{"formula": "monoclinic Hf3SnSe6Te2", "sg": "Cm", "case": "two-dimensional crystal, 2 layers", "xc": "r2SCAN+D3(BJ)", "theoretical band-gap energy [eV]": 0.00}
{"formula": "tetragonal Fe3Co3Pt2Ni2", "sg": "P4mm", "case": "(110) slab, 3.9 Å film", "xc": "r²SCAN", "net magnetization [μ_B/atom]": 1.74}
{"formula": "tetragonal ordered Ba0.5Ca0.5Te2", "sg": "P4/nbm", "case": "(100) slab, 10.3 Å film", "xc": "N12", "EA [eV]": 3.36}
{"formula": "monoclinic CsHSe", "sg": "P21/m", "case": "(010) slab, 11.1 Å film", "xc": "r2SCAN+SOC", "remark": "doubtful: it includes the strain energy of another functional's geometry", "surface energy γ [J/m²]": 0.17}